Simulation summary

crystal & case & functional & remark & result \\
\hline
uncharged 180° domain wall in an NbOI2-type monolayer of NbOI2 & at +2% strain along the metal-oxygen chain axis with the other axis held, started between two pairs of chains, two walls per 4 cells & DFT-LDA & not checked against measurements; the wall may be at a saddle, and functionals differ widely & domain wall energy (negative if stripe domains are favored) -0.04 meV/Å; wall width (from the steepest gradient between rows) 4.3 Å; ratio of the peak polar displacement between domain walls to that of the monodomain layer 0.99 \\
uncharged 180° domain wall in an NbOI2-type monolayer of NbOBr2 & at +2% strain along the metal-oxygen chain axis with the other axis held, started between two pairs of chains, two walls per 2 cells & r²SCAN+rVV10 & not checked against measurements; the wall may be at a saddle, and functionals differ widely & domain wall energy (negative if stripe domains are favored) 0.44 meV/Å; ratio of the peak polar displacement between domain walls to that of the monodomain layer 0.99 \\